Calculated properties

RbInO2 (space group I-42d, No. 122)
functional: r2SCAN+rVV10
density: 5.14 g/cm³
cohesive energy: 4.02 eV/atom

NaSr3Ti4O12 (space group Im-3m, No. 229)
functional: DFT-r2SCAN
shear modulus: 113 GPa
Young's modulus: 281 GPa

ordered In0.125Al0.875N (space group Cm, No. 8)
functional: DFT-r2SCAN
density: 3.92 g/cm³
energy above competing phases: 46 meV/atom
cohesive energy: 5.51 eV/atom

CsBaSrLaMg4Be4Al8N16 (space group I-4, No. 82)
functional: DFT-r2SCAN
bulk modulus: 145 GPa

Rh8Sn32H (space group P2), no spin
functional: DFT-r2SCAN
formation energy: -0.19 eV/atom

LiZrIrSi (space group F-43m, No. 216)
functional: DFT-PBEsol
formation energy: -0.84 eV/atom

Li3Ti3Ta5Co8Si8 (space group Amm2, No. 38), (011) surface, spin polarisation off
functional: DFT-r2SCAN
remark: may be polar
surface energy: 2.55 J/m2

ReSb5O12(SO4)4 (space group P-1, No. 2)
functional: DFT-r2SCAN
formation energy: -1.35 eV/atom